First-principles data

## SC16 GaAs
DFT-PBE results
ΔE$_f$: -0.21 eV atom⁻¹
measured: GaAs (F-43m): formation enthalpy = -71 kJ/mol (298 K)

## SnZnO$_2$ [P4mm]
DFT (LDA) results
remark: doubtful: it includes the strain energy of another functional's geometry
ΔE$_f$: -1.35 eV atom⁻¹

## Co$_2$Mo [Fd-3m]
MACE-MPA-0 (machine-learned potential) results
ΔE$_f$: 0.04 eV atom⁻¹

## Zn$_2$SeTe [R3m]
DFT (LDA) results
ΔE$_f$: -0.37 eV atom⁻¹

## PbYAsI$_2$ [P-6m2]
optB88-vdW results
ΔE$_f$: -0.72 eV atom⁻¹

## AlIn$_3$SbN$_3$ [Pmm2]
PET-MAD-S 1.6 (machine-learned potential) results
ΔE$_f$: -0.09 eV atom⁻¹

## orthorhombic TaLaO$_4$
DFT (LDA) results
remark: doubtful: it includes the strain energy of another functional's geometry
ΔE$_f$: -3.61 eV atom⁻¹

## Al$_2$CuPt$_2$Ir [P-4m2]
MACE-MPA-0 (machine-learned potential) results
ΔE$_f$: -0.29 eV atom⁻¹

## Sc$_3$Ge$_2$N$_3$O$_4$ [I-4m2]
DFT-PBEsol results
ΔE$_f$: -1.67 eV atom⁻¹

## Mo5TiN6 [P-3m1]
r2SCAN+SOC results
remark: doubtful: it includes the strain energy of another functional's geometry
ΔE$_f$: -0.48 eV atom⁻¹

## ReTe$_2$ [P-3m1]
DFT (LDA) results
ΔE$_f$: 0.30 eV atom⁻¹

## MoVTe$_4$ [P2/m]
rVV10 results
remark: doubtful
ΔE$_f$: -0.11 eV atom⁻¹

## AlZrHfN$_3$ [P3m1]
RPBE results
ΔE$_f$: -1.28 eV atom⁻¹

## SnSi$_5$Ge$_6$ [P3m1]
PET-OMat-S (machine-learned potential) results
ΔE$_f$: 0.07 eV atom⁻¹

## Ga$_3$InS$_4$ [P3m1]
rev-vdW-DF2 results
remark: doubtful: it includes the strain energy of another functional's geometry
ΔE$_f$: -0.71 eV atom⁻¹

## NaLiFe2As2 [P4mm]
DFT-PBEsol results
ΔE$_f$: -0.38 eV atom⁻¹